DFT results

Formula & Space group & System & Functional & Result \\
\hline
BaAlTe2F & P4/mmm & - & r²SCAN & density 5.583 g/cm³; mean distance to the nearest neighbour 2.641 Å; lattice constant a 5.687 Å; lattice constant c 4.033 Å; mean distance from the Al site to its 2 nearest neighbours 2.016 Å \\
In1 Pd2 Pt3 & Fddd, no. 70 & -2% (001) biaxial strain & PET-OMAD-S (machine-learned potential) & volume 15.2 Å³ per atom \\